Calculated properties

Q: What does MS-B86bl give for NbVRu2 (#123)?
A: The DOS within ~0.2 eV of E_F is 0.825 states/eV per atom and the mean carrier speed at the Fermi energy is 3.878 10⁵ m/s.

Task: estimate the SG4 result for AcCd2BiO6 (#146).
Answer: computed width of the largest electronic gap close to E_F 1.637 eV and computed ε(lowest unoccupied) − ε(highest occupied) 0.776 eV

Task: estimate the PET-OMat-S (machine-learned potential) result for neutral Ag on the Al site (Ag_Al) (next to 2 Ag and 10 Cu) in Ag2Cu7Al3 (#44) (36-atom supercell, referenced to the pure elements).
Answer: E_form 0.92 eV

Task: estimate the DFT (PBEsol) result for the CaYIr (110) surface (#216) (7.1 Å thick).
Answer: E_vac − E_CBM 3.08 eV

Task: estimate the rVV10 result for the neutral S vacancy (V_S) (site 1 of 7) in TaMo3S7Te (#156) (36-atom supercell, referenced to the pure elements).
Answer: E_form 3.16 eV

Task: estimate the DFT (r2SCAN) result for Fe incorporated on the Sn sublattice (Fe_Sn) in Sc2TiSnN (#123) (12.5% Fe doping) (remark: doubtful).
Answer: total spin moment m_s of the cell 1.71 Bohr magnetons

Task: estimate the PBEsol+DMFT result for Tb2Co2I (P63/mmc).
Answer: largest long-lived d-shell local moment in the paramagnetic state 0.276 Bohr magnetons and max. d-shell μ_inst 1.456 Bohr magnetons

Task: estimate the hybrid DFT (HSE06) result for the neutral O vacancy (Vac_O) (site 4 of 6) in Ta2NbVO10 (#38) (28-atom supercell, referenced to the pure elements).
Answer: E_form 3.83 eV

Task: estimate the optB88-vdW result for the (11-20) surface of Hf2TaC2N (P3m1) (6.4 Å film) (remark: doubtful: it includes the strain energy of another functional's geometry).
Answer: E_surf 3.48 J m⁻²

Q: What does DFT (r2SCAN) give for MgSnIn4S8 (#160)?
A: The DOS within ~0.4 eV of E_F is 0.160 states/eV per atom.

Task: estimate the PBEsol+D3 result for the double perovskite NaBa2O6I (110) surface (8.8 Å thick).
Answer: E_vac − E_CBM 3.01 eV

Q: What does N12-SX give for Lu incorporated on the Sc sublattice (Lu_Sc) (site 2 of 3) in Sc3HfC2Sb2 (#156) (sublattice concentration 1/12)?
A: The DOS within ~0.4 eV of E_F is 0.352 states/eV per atom.